Computed values

Calculations on a S dopant on an As site (site 1 of 5) in In$_5$GaAs$_5$Sb in No. 8 (on 1 of 15 sublattice sites) with optB88-vdW (remark: doubtful: it includes the strain energy of another functional's geometry) yield a ΔE$_{sub}$ of -0.50 eV. Calculations on a (101) slab of La$_5$Ga$_4$Al in No. 123 (film thickness 14.6 Å) with HISS yield a D(E) averaged from about 0.2 eV below to about 0.2 eV above E$_F$ of 0.469 states/eV per atom. Calculations on La$_2$Ir$_4$InAs$_3$ in No. 115 with PBEsol yield a D(E) averaged from about 0.4 eV below to about 0.4 eV above E$_F$ of 0.495 states/eV per atom. Calculations on a (001) slab of CeRuSn in No. 12 (film thickness 14.4 Å) with r2SCAN yield a workfunction of 4.13 eV. With PBEsol+SOC, we obtain for YMn3Al2Ga2O12 in C2/m (remark: not the ground state) a largest local magnetic moment (spin contribution) of 3.641 Bohr magnetons and a magnitude of the largest atomic orbital magnetic moment of 0.022 Bohr magnetons. With BEEF-vdW, we obtain for Sr$_2$Ag$_2$TeSBr$_2$ in No. 74 (remark: doubtful: it includes the strain energy of another functional's geometry) an enthalpy of mixing ΔH$_{mix}$ from the P4/nmm end members SrAgTeBr and SrAgSBr of 14.48 meV per atom. With HISS, we obtain for the (11-20) surface of InZnVF6 in P312 (10.7 Å film) an IP of 7.39 eV. With LDA, we obtain for an In dopant on a Ge site (site 4 of 8) in SnGe$_8$Si in No. 160 (on 1 of 24 sublattice sites) a D(E) averaged from about 0.4 eV below to about 0.4 eV above E$_F$ of 0.131 states/eV per atom. Calculations on a neutral Ta vacancy (13-fold site) in a sheet of Ta$_2$Se (periodic cell with 54 atoms) with optB88-vdW yield a D(E) averaged from about 0.4 eV below to about 0.4 eV above E$_F$ of 0.526 states/eV per atom. Calculations on a neutral N self-interstitial in Y$_2$ScZr$_3$N$_6$ in No. 12 (36 atoms per supercell, pure elements as reference) with r2SCAN yield an E$_f$ of 2.62 eV. Calculations on a (110) slab of Tl$_2$Cu$_2$SnSe$_4$ in No. 42 (film thickness 16.0 Å) with HSE06 (remark: doubtful: the cells may differ in a second way, such as a distortion that only some of them made, so their differences needn't come from the stated change) yield a surface energy σ of 0.09 J/m^2. With r2SCAN, we obtain for Mo substituting for In in In2Ge2O7 in I41/amd (1 in 8) an a-axis lattice constant of 6.906 Å, a c-axis length of 9.726 Å, an avg. dopant–NN distance (2 neighbors) of 2.104 Å and a ΔV$_{atom}$/V$_{atom}$ of -0.074 %.